When a free-standing (101) slab of tetragonal (P42/nmc) ZrO2 with 6 cation layers (planes indexed in a 3.6 Å × 3.6 Å × 5.2 Å cell, no surface passivation, 2 substitutional In (Zr site, 2nd cation layer) and 1 vacant O site per 45 Å² cell) is calculated with r2SCAN on r2SCAN+rVV10 geometries (remark: the same calculation in r2SCAN+rVV10 missed its lab check; the doped film is only metastable with the dopants in the middle; includes a rearrangement of a face with the dopants in the middle), the In segregation energy from the middle of the slab, negative values favourable is -0.422 eV per In.